DFT results

* dissociation of adsorbed CH4 into adsorbed CH3 and H on CH-precovered Ru(0001) (13.8 CH per nm²), slab area 1.02 × 10⁻¹⁴ cm² per cell: rev-vdW-DF2 C-H bond length in the transition state (breaking bond) 1.55 angstrom, imaginary frequency of the transition state (magnitude, rigid slab) 930 1/cm, Q_ads^TS (Bader, net) -0.11 e, ΔZPE‡ (forward) -0.11 eV